Simulation summary

A surface Ru atom (bonded to H and 9 Ru, and to S of the adsorbate; 0.1 Å above the adsorbate-free surface's top heavy atom) beside reacted PhSH (split into C6H5S (on Ru) and H (on Ru)) on uncovered (0001) face of ruthenium (θ = 0.99 nm⁻²) was studied in r²SCAN+rVV10 (remark: other products may be lower), where its Ru-H bond distance equals 1.87 Å, its shortest Ru–Ru bond equals 2.62 Å, its maximum bond distance r$_{max}$(Ru–Ru) equals 2.79 Å and its bond length between surface Ru and adsorbate S equals 2.41 Å.